Simulation summary

Compound; Space group; Method; Result
ordered AlAs0.5Sb0.5; R3m, no. 160; PBE; volume 26.8 Å³/atom
Sn2AsBr; Amm2, no. 38; LDA; energy of formation -0.27 eV/atom